La2Ni3RuAs4 (P-4m2)
functional: r2SCAN+SOC
μ_orb of Ru (spins ∥ c): 0.010 μ_B
Ru orbital magnetic moment (spin quantization axis along a): 0.004 μ_B

Pt6FeMg (P4/mmm)
functional: r2SCAN+SOC
μ_orb of Fe (spins ∥ c): 0.058 μ_B
Fe orbital magnetic moment (spin quantization axis along a): 0.048 μ_B

Fe11CrLa (Imm2)
functional: r2SCAN+SOC
μ_orb of La (spins ∥ c): -0.013 μ_B
μ_orb of Cr (spins ∥ c): -0.021 μ_B
m_orb(La) for M ∥ b: -0.016 μ_B
m_orb(Cr) for M ∥ b: -0.024 μ_B

Rh2MnMg (P4/mmm)
functional: r2SCAN+SOC
μ_orb of Mn (spins ∥ c): 0.022 μ_B
μ_orb of Rh (spins ∥ c): 0.002 μ_B
m_orb(Mn) for M ∥ b: 0.020 μ_B
m_orb(Rh) for M ∥ b: -0.004 μ_B